First-principles data

We ran transition-state theory on optB88-vdW//r²SCAN+rVV10 on methoxo(methyl)bis(methylcyclopentadienyl)hafnium adsorbed on a full inhibitor layer of (dimethylamino)trimethylsilane (bound by SiMe3(NMe2) + H* → SiC3H9* + C2H7N; 2.8 per nm²), less one molecule per cell, on amorphous SiO2 with 4.1 OH per nm² (1.45 nm² cell, gas at 10 Pa) (remark: not checked against measurements; one patch of a glass that a learned potential made; the slab has a lower form; with estimated vibrations) and found that its log10 θeq of the intact molecule at 250 °C, neglecting reactions is -3.6.

When SiCl4 adsorbed on silicon (100) surface, 2×1 dimer reconstruction, with one hydrogen atom on each dimer atom (1.18 nm² periodic slab, gas held at 10 Pa) is calculated with transition-state theory on ωB97M-V//r²SCAN+rVV10 (remark: not checked against measurements), the log10 θeq of the intact molecule at 250 °C, neglecting reactions is -8.6.

When tetrakis(dimethylamido)hafnium adsorbed on a full inhibitor layer of acetylacetone (enol) (bound by Hacac + OH* → C5H7O2* + H2O; 2.0 per nm²), less one molecule per cell, on amorphous TiO2 with 4.1 OH/nm² (1.46 nm² periodic slab, gas held at 10 Pa) is calculated with transition-state theory on rev-vdW-DF2//r²SCAN+rVV10 (remark: not checked against measurements; one patch of a glass that a learned potential made; with estimated vibrations), the log10 θeq of the intact molecule at 250 °C, neglecting reactions is -6.3.

When MoO2Cl2 adsorbed on a full inhibitor layer of trichloro(propyl)silane (bound by Si(nPr)Cl3 + H* → SiC3H7Cl2* + HCl; 2.7 per nm²) on amorphous Al2O3 with 7.2 OH/nm² (1.11 nm² periodic slab, gas held at 10 Pa) is calculated with transition-state theory on r²SCAN+rVV10 (remark: not checked against measurements; one patch of a glass that a learned potential made; the slab has a lower form; with estimated vibrations), the log10 θeq of the intact molecule at 400 °C, neglecting reactions is -7.9.

We ran transition-state theory on rev-vdW-DF2//r²SCAN+rVV10 on tricarbonyl(cycloheptatriene)molybdenum adsorbed on a full inhibitor layer of aniline (bound by aniline → C6H6N* + ½ H2; 2.6 per nm²), less one molecule per cell, on clean Mo(110) (1.54 nm² periodic slab, gas held at 10 Pa) (remark: not checked against measurements; the adsorbed molecule has taken so much charge that it has all but reacted; with estimated vibrations) and found that its log10 θeq of the intact molecule at 250 °C, neglecting reactions is 0.0.

We ran transition-state theory on r²SCAN+rVV10 on RuO4 adsorbed on clean Cu(111) (0.88 nm² periodic slab, gas held at 10 Pa) and found that its log10 θeq of the intact molecule at 250 °C, neglecting reactions is 0.0.

When bis(2,4-dimethylpentadienyl)ruthenium adsorbed on amorphous HfO2 with 6.7 OH per nm² (1.19 nm² cell, gas at 10 Pa) is calculated with transition-state theory on optB88-vdW//r²SCAN+rVV10 (remark: not checked against measurements; one patch of a glass that a learned potential made), the log10 θeq of the intact molecule at 250 °C, neglecting reactions is -0.2.

We ran transition-state theory on optB88-vdW//r²SCAN+rVV10 on tetrakis(ethylmethylamido)hafnium adsorbed on OH-covered wurtzite CoO(0001) (5.7 bridging OH/nm²) as a model for the native oxide on Co (1.40 nm² periodic slab, gas held at 10 Pa) (remark: not checked against measurements; includes a rearrangement of the surface; this method nearly closes the oxide's gap) and found that its log10 θeq of the intact molecule at 250 °C, neglecting reactions is -0.1.

We ran transition-state theory on r²SCAN+rVV10 on tetrakis(dimethylamido)hafnium adsorbed on a full inhibitor layer of acetic acid (bound by AcOH → C2H3O2* + ½ H2; 5.6 per nm²), less one molecule per cell, on clean TiN(100) (1.78 nm² periodic slab, gas held at 10 Pa) (remark: not checked against measurements; its electronic state is in doubt; with estimated vibrations) and found that its log10 θeq of the intact molecule at 250 °C, neglecting reactions is -4.4.

We ran transition-state theory on rev-vdW-DF2//r²SCAN+rVV10 on Mo(CO)6 adsorbed on a full inhibitor layer of octylphosphonic acid (bound by OctPO3H2 → PC8H18O3* + ½ H2; 5.4 per nm²), less one molecule per cell, on clean W(110) (1.48 nm² periodic slab, gas held at 10 Pa) (remark: not checked against measurements; the reference layer relaxed to a lower form; with estimated vibrations) and found that its log10 θeq of the intact molecule at 250 °C, neglecting reactions is -9.3.

When (1-ethyl-1,4-cyclohexadiene)(ethylbenzene)ruthenium adsorbed on a full inhibitor layer of acetic acid (bound by AcOH → C2H3O2* + ½ H2; 7.6 per nm²) on bare Ru(0001) (1.57 nm² cell, gas at 10 Pa) is calculated with transition-state theory on optB88-vdW//r²SCAN+rVV10 (remark: not checked against measurements; with estimated vibrations), the log10 θeq of the intact molecule at 250 °C, neglecting reactions is -9.5.

When tetrakis(dimethylamido)hafnium adsorbed on a full inhibitor layer of bis(dimethylamino)dimethylsilane (bound by SiMe2(NMe2)2 + H* → SiC4H12N* + C2H7N; 3.1 per nm²), less one molecule per cell, on amorphous Ta2O5 with 4.7 OH/nm² (1.27 nm² periodic slab, gas held at 10 Pa) is calculated with transition-state theory on HSE06-D3(BJ)//r²SCAN+rVV10 (remark: not checked against measurements; one patch of a glass that a learned potential made; the slab has a lower form; with estimated vibrations), the log10 θeq of the intact molecule at 250 °C, neglecting reactions is -6.9.

We ran transition-state theory on optB88-vdW//r²SCAN+rVV10 on trichloro(cyclopentadienyl)hafnium adsorbed on a full inhibitor layer of acetylacetone (enol) (bound by Hacac + NH2* → C5H7O2* + NH3; 3.4 per nm²), less one molecule per cell, on amorphous Si3N4 with 4.3 NH2 and 4.3 NH per nm² (1.16 nm² cell, gas at 10 Pa) (remark: not checked against measurements; one patch of a glass that a learned potential made; the slab has a lower form; with estimated vibrations) and found that its log10 θeq of the intact molecule at 250 °C, neglecting reactions is -5.9.

We ran transition-state theory on rev-vdW-DF2//r²SCAN+rVV10 on tricarbonyl(trimethylenemethane)ruthenium adsorbed on a full inhibitor layer of 3-hexyne (bound by hexyne + H* → C6H11*; 2.7 per nm²), less one molecule per cell, on amorphous MoO3, OH coverage 4.1 nm⁻² (native MoOx model) (1.46 nm² periodic slab, gas held at 10 Pa) (remark: not checked against measurements; one patch of a glass that a learned potential made; with estimated vibrations) and found that its log10 θeq of the intact molecule at 250 °C, neglecting reactions is -7.6.

When HfCl4 adsorbed on a full inhibitor layer of (dimethylamino)trimethylsilane (bound by SiMe3(NMe2) + H* → SiC3H9* + C2H7N; 2.5 per nm²), less one molecule per cell, on non-crystalline RuO2 skin on Ru(0001) carrying 3.8 OH groups per nm² (native oxide of ruthenium, modelled) (1.57 nm² periodic slab, gas held at 10 Pa) is calculated with transition-state theory on optB88-vdW//r²SCAN+rVV10 (remark: not checked against measurements; its electronic state is in doubt; one patch of a glass that a learned potential made; with estimated vibrations), the log10 θeq of the intact molecule at 250 °C, neglecting reactions is 0.0.

When tricarbonyl(1,3-cyclohexadiene)ruthenium adsorbed on bare C54-TiSi2(001) (1.57 nm² cell, gas at 10 Pa) is calculated with transition-state theory on r²SCAN+rVV10 (remark: not checked against measurements; includes a rearrangement of the surface; the adsorbed molecule has a nearly broken bond; the slab has a lower form), the log10 θeq of the intact molecule at 250 °C, neglecting reactions is 0.0.

When tricarbonyl(trimethylenemethane)ruthenium adsorbed on a full inhibitor layer of bis(dimethylamino)dimethylsilane (bound by SiMe2(NMe2)2 → SiC6H17N2* + ½ H2; 1.2 per nm²) on bare Pt(111) (1.67 nm² cell, gas at 10 Pa) is calculated with transition-state theory on rev-vdW-DF2//r²SCAN+rVV10 (remark: not checked against measurements; with estimated vibrations), the log10 θeq of the intact molecule at 250 °C, neglecting reactions is -0.1.